DFT results

We ran r2SCAN shifted to the HSE06 gap on CdNpTiO6 (P-31c) and found that its photon energy at which the direct absorption coefficient reaches 1 μm⁻¹ is 3.78 eV, its calculated absorption edge offset above E_g is 0.32 eV, its photon energy at which the direct absorption coefficient reaches 10 μm⁻¹ is 4.49 eV, its α_dir(589 nm) is 0.00 per μm and its maximum theoretical PV efficiency for a 0.5-micrometer-thick absorber (direct absorption only) is 0.4 %.
When NaCaF₃ (Pnma) is calculated with r2SCAN shifted to the HSE06 gap, the photon energy at which the direct absorption coefficient reaches 1 μm⁻¹ is 8.81 eV, the calculated absorption edge offset above E_g is 0.06 eV, the photon energy at which the direct absorption coefficient reaches 10 μm⁻¹ is 9.33 eV, the α_dir(589 nm) is 0.00 per μm and the maximum theoretical PV efficiency for a 0.5-micrometer-thick absorber (direct absorption only) is 0.0 %.
When BaPm₂PtO₅ (P4/mbm) is calculated with r2SCAN shifted to the HSE06 gap (remark: 4f levels left out), the photon energy at which the direct absorption coefficient reaches 1 μm⁻¹ is 3.98 eV, the calculated absorption edge offset above E_g is 0.15 eV, the photon energy at which the direct absorption coefficient reaches 10 μm⁻¹ is 4.30 eV, the α_dir(589 nm) is 0.00 per μm and the maximum theoretical PV efficiency for a 0.5-micrometer-thick absorber (direct absorption only) is 0.0 %.
When PrUO4 (R-3m) is calculated with r2SCAN+U shifted to the HSE06 gap (remark: 4f levels left out), the photon energy at which the direct absorption coefficient reaches 1 μm⁻¹ is 3.01 eV, the calculated absorption edge offset above E_g is 0.21 eV, the photon energy at which the direct absorption coefficient reaches 10 μm⁻¹ is 4.67 eV, the α_dir(589 nm) is 0.00 per μm and the maximum theoretical PV efficiency for a 0.5-micrometer-thick absorber (direct absorption only) is 3.8 %.
We ran r2SCAN shifted to the HSE06 gap on Ho4GaSbS9 (Aea2) (remark: 4f levels left out) and found that its photon energy at which the direct absorption coefficient reaches 1 μm⁻¹ is 3.20 eV, its calculated absorption edge offset above E_g is 0.06 eV, its photon energy at which the direct absorption coefficient reaches 10 μm⁻¹ is 3.39 eV, its α_dir(589 nm) is 0.00 per μm and its maximum theoretical PV efficiency for a 0.5-micrometer-thick absorber (direct absorption only) is 2.7 %.
We ran r2SCAN shifted to the HSE06 gap on SrGa2O4 (Ama2) and found that its photon energy at which the direct absorption coefficient reaches 1 μm⁻¹ is 4.72 eV, its calculated absorption edge offset above E_g is 0.19 eV, its photon energy at which the direct absorption coefficient reaches 10 μm⁻¹ is 5.37 eV, its α_dir(589 nm) is 0.00 per μm and its maximum theoretical PV efficiency for a 0.5-micrometer-thick absorber (direct absorption only) is 0.0 %.
When Fr₂PbBr₂Cl₂ (I4/mmm) is calculated with r2SCAN+rVV10 shifted to the HSE06 gap, the photon energy at which the direct absorption coefficient reaches 1 μm⁻¹ is 3.25 eV, the calculated absorption edge offset above E_g is 0.01 eV, the photon energy at which the direct absorption coefficient reaches 10 μm⁻¹ is 4.22 eV, the α_dir(589 nm) is 0.00 per μm and the maximum theoretical PV efficiency for a 0.5-micrometer-thick absorber (direct absorption only) is 2.5 %.
We ran r2SCAN shifted to the HSE06 gap on NaBaAsO₄ (P3m1) and found that its photon energy at which the direct absorption coefficient reaches 1 μm⁻¹ is 6.17 eV, its calculated absorption edge offset above E_g is 0.58 eV, its photon energy at which the direct absorption coefficient reaches 10 μm⁻¹ is 6.82 eV, its α_dir(589 nm) is 0.00 per μm and its maximum theoretical PV efficiency for a 0.5-micrometer-thick absorber (direct absorption only) is 0.0 %.
We ran r2SCAN shifted to the HSE06 gap on Hf2ON2 (P1) and found that its photon energy at which the direct absorption coefficient reaches 1 μm⁻¹ is 3.71 eV, its calculated absorption edge offset above E_g is 0.55 eV, its photon energy at which the direct absorption coefficient reaches 10 μm⁻¹ is 4.24 eV, its α_dir(589 nm) is 0.00 per μm and its maximum theoretical PV efficiency for a 0.5-micrometer-thick absorber (direct absorption only) is 1.0 %.
When Rb₃H₃P₂O₈ (C2/m) is calculated with r2SCAN shifted to the HSE06 gap, the photon energy at which the direct absorption coefficient reaches 1 μm⁻¹ is 8.12 eV, the calculated absorption edge offset above E_g is 1.19 eV, the photon energy at which the direct absorption coefficient reaches 10 μm⁻¹ is 8.85 eV, the α_dir(589 nm) is 0.00 per μm and the maximum theoretical PV efficiency for a 0.5-micrometer-thick absorber (direct absorption only) is 0.0 %.
We ran r2SCAN+rVV10 shifted to the HSE06 gap on Sn₂(SO₄)F₂·H₂O (P2₁/c) and found that its photon energy at which the direct absorption coefficient reaches 1 μm⁻¹ is 4.97 eV, its calculated absorption edge offset above E_g is 0.15 eV, its photon energy at which the direct absorption coefficient reaches 10 μm⁻¹ is 5.10 eV, its α_dir(589 nm) is 0.00 per μm and its maximum theoretical PV efficiency for a 0.5-micrometer-thick absorber (direct absorption only) is 0.0 %.
We ran r2SCAN shifted to the HSE06 gap on Fr₃BeH₅ (I4/mcm) and found that its photon energy at which the direct absorption coefficient reaches 1 μm⁻¹ is 3.45 eV, its calculated absorption edge offset above E_g is 0.09 eV, its photon energy at which the direct absorption coefficient reaches 10 μm⁻¹ is 4.87 eV, its α_dir(589 nm) is 0.00 per μm and its maximum theoretical PV efficiency for a 0.5-micrometer-thick absorber (direct absorption only) is 1.3 %.
When Rb2SeBr4 (I4/mmm) is calculated with r2SCAN+rVV10 shifted to the HSE06 gap, the photon energy at which the direct absorption coefficient reaches 1 μm⁻¹ is 3.96 eV, the calculated absorption edge offset above E_g is 1.13 eV, the photon energy at which the direct absorption coefficient reaches 10 μm⁻¹ is 3.99 eV, the α_dir(589 nm) is 0.00 per μm and the maximum theoretical PV efficiency for a 0.5-micrometer-thick absorber (direct absorption only) is 1.8 %.
We ran r2SCAN+U shifted to the HSE06 gap on Li₂CoGeO₄ (Pc) and found that its photon energy at which the direct absorption coefficient reaches 1 μm⁻¹ is 4.74 eV, its calculated absorption edge offset above E_g is 0.73 eV, its photon energy at which the direct absorption coefficient reaches 10 μm⁻¹ is 5.09 eV, its α_dir(589 nm) is 0.00 per μm and its maximum theoretical PV efficiency for a 0.5-micrometer-thick absorber (direct absorption only) is 0.0 %.
When Cs2LiNiF6 (C2/m) is calculated with r2SCAN+U shifted to the HSE06 gap, the photon energy at which the direct absorption coefficient reaches 1 μm⁻¹ is 4.42 eV, the calculated absorption edge offset above E_g is 1.40 eV, the photon energy at which the direct absorption coefficient reaches 10 μm⁻¹ is 4.99 eV, the α_dir(589 nm) is 0.00 per μm and the maximum theoretical PV efficiency for a 0.5-micrometer-thick absorber (direct absorption only) is 0.4 %.
We ran r2SCAN shifted to the HSE06 gap on CaY₂F₈ (C2/m) and found that its photon energy at which the direct absorption coefficient reaches 1 μm⁻¹ is 9.46 eV, its calculated absorption edge offset above E_g is 0.11 eV, its photon energy at which the direct absorption coefficient reaches 10 μm⁻¹ is 10.39 eV, its α_dir(589 nm) is 0.00 per μm and its maximum theoretical PV efficiency for a 0.5-micrometer-thick absorber (direct absorption only) is 0.0 %.
When C₁₆H₁₆FN₃O₄ (P1̄) is calculated with r2SCAN+rVV10 shifted to the HSE06 gap, the photon energy at which the direct absorption coefficient reaches 1 μm⁻¹ is 3.77 eV, the calculated absorption edge offset above E_g is 0.11 eV, the photon energy at which the direct absorption coefficient reaches 10 μm⁻¹ is 3.86 eV, the α_dir(589 nm) is 0.00 per μm and the maximum theoretical PV efficiency for a 0.5-micrometer-thick absorber (direct absorption only) is 0.3 %.
We ran r2SCAN+rVV10 shifted to the HSE06 gap on CsCd3Br7 (C2/m) and found that its photon energy at which the direct absorption coefficient reaches 1 μm⁻¹ is 3.26 eV, its calculated absorption edge offset above E_g is 0.24 eV, its photon energy at which the direct absorption coefficient reaches 10 μm⁻¹ is 4.13 eV, its α_dir(589 nm) is 0.00 per μm and its maximum theoretical PV efficiency for a 0.5-micrometer-thick absorber (direct absorption only) is 2.5 %.
When Fr₂NaRh₃F₁₂ (R3̄m) is calculated with r2SCAN shifted to the HSE06 gap, the photon energy at which the direct absorption coefficient reaches 1 μm⁻¹ is 3.36 eV, the calculated absorption edge offset above E_g is 0.03 eV, the photon energy at which the direct absorption coefficient reaches 10 μm⁻¹ is 4.03 eV, the α_dir(589 nm) is 0.00 per μm and the maximum theoretical PV efficiency for a 0.5-micrometer-thick absorber (direct absorption only) is 1.9 %.
When PbTh(PO₄)₂ (P1̄) is calculated with r2SCAN shifted to the HSE06 gap+SOC, the photon energy at which the direct absorption coefficient reaches 1 μm⁻¹ is 6.04 eV, the calculated absorption edge offset above E_g is 0.09 eV, the photon energy at which the direct absorption coefficient reaches 10 μm⁻¹ is 6.19 eV, the α_dir(589 nm) is 0.00 per μm and the maximum theoretical PV efficiency for a 0.5-micrometer-thick absorber (direct absorption only) is 0.0 %.
When CsBC₂F₈ (P2₁/m) is calculated with r2SCAN shifted to the HSE06 gap, the photon energy at which the direct absorption coefficient reaches 1 μm⁻¹ is 8.63 eV, the calculated absorption edge offset above E_g is 0.27 eV, the photon energy at which the direct absorption coefficient reaches 10 μm⁻¹ is 9.54 eV, the α_dir(589 nm) is 0.00 per μm and the maximum theoretical PV efficiency for a 0.5-micrometer-thick absorber (direct absorption only) is 0.0 %.
When KC3O5N4H (P-1) is calculated with r2SCAN shifted to the HSE06 gap, the photon energy at which the direct absorption coefficient reaches 1 μm⁻¹ is 3.85 eV, the calculated absorption edge offset above E_g is 0.00 eV, the photon energy at which the direct absorption coefficient reaches 10 μm⁻¹ is 3.86 eV, the α_dir(589 nm) is 0.00 per μm and the maximum theoretical PV efficiency for a 0.5-micrometer-thick absorber (direct absorption only) is 0.2 %.
When C10H9BrN4S (P-1) is calculated with r2SCAN+rVV10 shifted to the HSE06 gap, the photon energy at which the direct absorption coefficient reaches 1 μm⁻¹ is 3.29 eV, the calculated absorption edge offset above E_g is 0.03 eV, the photon energy at which the direct absorption coefficient reaches 10 μm⁻¹ is 3.40 eV, the α_dir(589 nm) is 0.00 per μm and the maximum theoretical PV efficiency for a 0.5-micrometer-thick absorber (direct absorption only) is 2.3 %.
We ran r2SCAN+U shifted to the HSE06 gap on NiMn(SeO4)2 (P-3m1) and found that its photon energy at which the direct absorption coefficient reaches 1 μm⁻¹ is 4.78 eV, its calculated absorption edge offset above E_g is 0.66 eV, its photon energy at which the direct absorption coefficient reaches 10 μm⁻¹ is 5.05 eV, its α_dir(589 nm) is 0.00 per μm and its maximum theoretical PV efficiency for a 0.5-micrometer-thick absorber (direct absorption only) is 0.0 %.
We ran r2SCAN+U shifted to the HSE06 gap on NaUO₃ (R3c) and found that its photon energy at which the direct absorption coefficient reaches 1 μm⁻¹ is 4.94 eV, its calculated absorption edge offset above E_g is 1.14 eV, its photon energy at which the direct absorption coefficient reaches 10 μm⁻¹ is 5.22 eV, its α_dir(589 nm) is 0.00 per μm and its maximum theoretical PV efficiency for a 0.5-micrometer-thick absorber (direct absorption only) is 0.0 %.
We ran r2SCAN shifted to the HSE06 gap on LiLaOS (P4/nmm) and found that its photon energy at which the direct absorption coefficient reaches 1 μm⁻¹ is 4.46 eV, its calculated absorption edge offset above E_g is 0.29 eV, its photon energy at which the direct absorption coefficient reaches 10 μm⁻¹ is 5.01 eV, its α_dir(589 nm) is 0.00 per μm and its maximum theoretical PV efficiency for a 0.5-micrometer-thick absorber (direct absorption only) is 0.0 %.
When Fr₂Ag₂HfSe₄ (C222) is calculated with r2SCAN+rVV10 shifted to the HSE06 gap, the photon energy at which the direct absorption coefficient reaches 1 μm⁻¹ is 3.14 eV, the calculated absorption edge offset above E_g is 0.54 eV, the photon energy at which the direct absorption coefficient reaches 10 μm⁻¹ is 3.63 eV, the α_dir(589 nm) is 0.00 per μm and the maximum theoretical PV efficiency for a 0.5-micrometer-thick absorber (direct absorption only) is 2.9 %.
We ran r2SCAN shifted to the HSE06 gap on KBaYB6O12 (R3) and found that its photon energy at which the direct absorption coefficient reaches 1 μm⁻¹ is 7.55 eV, its calculated absorption edge offset above E_g is 0.51 eV, its photon energy at which the direct absorption coefficient reaches 10 μm⁻¹ is 8.34 eV, its α_dir(589 nm) is 0.00 per μm and its maximum theoretical PV efficiency for a 0.5-micrometer-thick absorber (direct absorption only) is 0.0 %.
We ran r2SCAN shifted to the HSE06 gap on Tl2(IO3)3 (P-1) and found that its photon energy at which the direct absorption coefficient reaches 1 μm⁻¹ is 3.20 eV, its calculated absorption edge offset above E_g is 0.24 eV, its photon energy at which the direct absorption coefficient reaches 10 μm⁻¹ is 4.04 eV, its α_dir(589 nm) is 0.00 per μm and its maximum theoretical PV efficiency for a 0.5-micrometer-thick absorber (direct absorption only) is 2.6 %.
When FrBi₄F₁₃ (I4̄) is calculated with r2SCAN shifted to the HSE06 gap, the photon energy at which the direct absorption coefficient reaches 1 μm⁻¹ is 6.69 eV, the calculated absorption edge offset above E_g is 0.28 eV, the photon energy at which the direct absorption coefficient reaches 10 μm⁻¹ is 6.94 eV, the α_dir(589 nm) is 0.00 per μm and the maximum theoretical PV efficiency for a 0.5-micrometer-thick absorber (direct absorption only) is 0.0 %.
We ran r2SCAN+rVV10 shifted to the HSE06 gap on RbMgPuBr₆ (P3̄1c) and found that its photon energy at which the direct absorption coefficient reaches 1 μm⁻¹ is 5.38 eV, its calculated absorption edge offset above E_g is 1.98 eV, its photon energy at which the direct absorption coefficient reaches 10 μm⁻¹ is 5.93 eV, its α_dir(589 nm) is 0.00 per μm and its maximum theoretical PV efficiency for a 0.5-micrometer-thick absorber (direct absorption only) is 0.2 %.
When ordered Rb₁.₅K₀.₅TlCl₃ (C2/m) is calculated with r2SCAN+rVV10 shifted to the HSE06 gap, the photon energy at which the direct absorption coefficient reaches 1 μm⁻¹ is 5.02 eV, the calculated absorption edge offset above E_g is 0.11 eV, the photon energy at which the direct absorption coefficient reaches 10 μm⁻¹ is 5.45 eV, the α_dir(589 nm) is 0.00 per μm and the maximum theoretical PV efficiency for a 0.5-micrometer-thick absorber (direct absorption only) is 0.0 %.